{"formula": "La2BiAlO6", "sg": "P-6m2", "case": "fixed La2YAlO6 cell", "xc": "HSE06@PBE", "theoretical band gap [eV]": 3.11}
{"formula": "ScGaO3", "sg": "R32", "xc": "r2SCAN", "remark": "doubtful: it includes the strain energy of another functional's geometry", "formation energy [eV/atom]": -2.93}
{"formula": "NaLaSn2O6", "sg": "P4/mmm", "xc": "PBEsol", "remark": "doubtful", "hole mass (harmonic mean over directions) [m_e]": 1.984}
{"formula": "Mg3H4O5", "sg": "P-3m1", "xc": "r2SCAN+D3(BJ)", "volume [Å³/atom]": 8.0}
{"formula": "Mo2Pt3Pd", "sg": "Pmm2", "case": "+1% (001) biaxial strain", "xc": "vdW-DF2", "volume [Å³/atom]": 16.9}
{"formula": "CsAlS2", "sg": "Fd-3m", "xc": "PBEsol", "lowest optical phonon at the zone centre (negative if imaginary) [cm⁻¹]": -136.6, "mean electronic relative permittivity": 3.925, "long-wavelength refractive index (mean over directions)": 1.981, "birefringence (extraordinary less ordinary index)": 0.000}
{"formula": "Ba2BiNbO6", "sg": "P4/mmm", "xc": "MACE-MPA-0 (machine-learned potential)", "shear modulus (Hill average) [GPa]": 49.59, "Young's modulus (Hill average) [GPa]": 128.7, "elastic constant C11 [GPa]": 215.6, "elastic constant C12 [GPa]": 53.24, "elastic constant C13 [GPa]": 51.00, "elastic constant C33 [GPa]": 209.9}
{"formula": "BaSrZr2O6", "sg": "Amm2", "xc": "MACE-MPA-0 (machine-learned potential)", "lowest optical phonon at the zone centre (negative if imaginary) [cm⁻¹]": -38.82}
{"formula": "trigonal Te", "sg": "P3221", "xc": "PBEsol+D3(BJ)", "lowest optical phonon at the zone centre (negative if imaginary) [cm⁻¹]": 80.12}
{"formula": "ordered Cd0.25Zn0.75Te", "sg": "Pm", "xc": "HSE06", "theoretical band gap [eV]": 2.00}
{"formula": "ordered In0.5Al0.5Sb", "sg": "Cm", "case": "+1% (100) biaxial strain", "xc": "PBE", "density of states within about 0.2 eV of the Fermi level [states/eV per atom]": 0.444, "energy relative to the unstrained cell [meV/atom]": 1.160, "mean in-plane stress, positive in tension [GPa]": 0.856}
{"formula": "Zn2Sn3O8", "sg": "C2/m", "case": "at 1.5 GPa", "xc": "PBEsol", "lattice constant a [Å]": 9.793, "lattice constant b [Å]": 6.126, "lattice constant c [Å]": 5.404, "density [g/cm³]": 6.394, "mean distance to the nearest neighbour [Å]": 2.024, "shortest distance from Sn to its first shell of neighbours [Å]": 2.032}
{"formula": "EuTlSSe", "sg": "R3m", "xc": "PBE", "remark": "doubtful", "density of states within about 0.2 eV of the Fermi level [states/eV per atom]": 1.054, "spin polarisation near the Fermi level [%]": 85.43}
{"formula": "NbWTe4", "sg": "P-6m2", "case": "-1% (0001) biaxial strain", "xc": "rev-vdW-DF2", "volume [Å³/atom]": 25.7}
{"formula": "In3PAs2", "sg": "I-4m2", "case": "-1.5% biaxial strain in the (001) plane", "xc": "PBEsol", "strain normal to the (001) plane [%]": 1.672}
{"formula": "InSc2N3", "sg": "Immm", "case": "fixed YSc2N3 cell", "xc": "PBE", "theoretical band gap [eV]": 1.14}
{"formula": "ScGaIn2O6", "sg": "R3", "case": "+5.4% [11-20]/[0001] shear strain", "xc": "PBE", "theoretical smallest direct gap [eV]": 2.534}
{"formula": "ordered Sn0.25Si0.75O2", "sg": "C2", "case": "fixed GeSi3O8 cell", "xc": "PBE", "theoretical smallest direct gap [eV]": 3.576}
{"formula": "ordered Mg0.75Zn0.25O", "sg": "R-3m", "xc": "PBE", "theoretical band gap [eV]": 3.34}
{"formula": "ZrNbGe2S8", "sg": "Immm", "xc": "PBE", "volume [Å³/atom]": 21.2}
{"formula": "TiTaCAl", "sg": "R3m", "case": "fixed TiTaCSi cell", "xc": "LDA", "density of states within about 0.2 eV of the Fermi level [states/eV per atom]": 0.357, "mean Fermi velocity [10⁵ m/s]": 3.633}
{"formula": "AuAlZr2O6", "sg": "Pmm2", "case": "pressurized to 5 GPa", "xc": "PBEsol", "volume [Å³/atom]": 12.7}
{"formula": "GaAlO3", "sg": "R32", "case": "pressurized to 5 GPa", "xc": "PBE", "lowest optical phonon at the zone centre (negative if imaginary) [cm⁻¹]": 187.5}
{"formula": "ScSbSe2Te", "sg": "P2/m", "xc": "PBE+D3(BJ)", "remark": "doubtful: the gap is so narrow that the bands may be inverted", "electron effective mass [m_e]": 0.38}